First-principles data

double-layer ZrSe₂ with a 180° interlayer rotation and atomic planes stacked AbC CbA from bottom to top, under a vertical pressure of 2 GPa, sites lettered from the bottom, anions in capitals
functional: r²SCAN+rVV10
remark: not checked against measurements
relative energy (enthalpy) vs. AbC AcB stacking: 144.15 meV per unit cell
interlayer separation measured between the facing planes of atoms: 3.394 angstrom

double-layer HfS₂ with a 180° interlayer rotation and atomic planes stacked AbC CbA from bottom to top, under a vertical pressure of 2 GPa, sites lettered from the bottom, anions in capitals
functional: rev-vdW-DF2
remark: not checked against measurements; sensitive to the choice of valence shells
relative energy (enthalpy) vs. AbC AcB stacking: 122.38 meV per unit cell
interlayer separation measured between the facing planes of atoms: 3.238 angstrom